DFT results

Crystal & Space group & Method & Remark & Energy of mixing from SnPbGe3Si3 and SnPbC3Si3 in the Pm structure [meV/atom] \\
\hline
SnPbGe$_{2}$CSi$_{3}$ & Pm, monoclinic & LDA & doubtful: the cell and its end members may not have kept one structure & 97.93 \\